compound; symmetry; case; functional; remark; result
orthorhombic hafnium oxide (HfO2); Pca21; Si–Sc complex (Si_Hf–Sc_Hf), in its lowest form at each charge; r2SCAN meta-GGA; "the pair may not be bound; not checked against measurements"; "relaxation volume (charge -3, Fermi level at the valence band top) 10.3 Å³; relaxation volume (charge -3, Fermi level at the conduction band bottom) 5.0 Å³; slope of the formation energy with tensile biaxial strain in the (001) plane (charge -3, Fermi level at the valence band top) -246 meV/%; slope of the formation energy with tensile strain under uniaxial stress along [100] (charge -3, Fermi level at the valence band top) -18 meV/%"
wurtzite aluminum nitride; -; Li–Be complex (Li_Al–Be_Al), in its lowest form at each charge; r2SCAN meta-GGA; not checked against measurements; "relaxation volume (charge -1, Fermi level at the valence band top) -0.6 Å³; relaxation volume (charge -1, Fermi level at the conduction band bottom) -7.3 Å³; slope of the formation energy with tensile biaxial strain in the (001) plane (charge -1, Fermi level at the valence band top) -135 meV/%; slope of the formation energy with tensile strain under uniaxial stress along [100] (charge -1, Fermi level at the valence band top, minimum over orientations) -65 meV/%; slope of the formation energy with tensile strain under uniaxial stress along [100] (charge -1, Fermi level at the valence band top, maximum over orientations) -38 meV/%"
4H-silicon carbide; -; C–Mg complex (C_i–Mg_Si), in its lowest form at each charge; HSE06 hybrid DFT; not checked against measurements; "relaxation volume (charge 0) 17.3 Å³; slope of the formation energy with tensile biaxial strain in the (001) plane (charge 0) -451 meV/%; slope of the formation energy with tensile strain under uniaxial stress along [100] (charge 0, minimum over orientations) -279 meV/%; slope of the formation energy with tensile strain under uniaxial stress along [100] (charge 0, maximum over orientations) -117 meV/%"
sapphire (alumina); -; interstitial Ir, in its lowest form at each charge; DD-r2SCAN; not checked against measurements; "relaxation volume (charge +2, Fermi level at the valence band top) 18.4 Å³; relaxation volume (charge +2, Fermi level at the conduction band bottom) 34.5 Å³"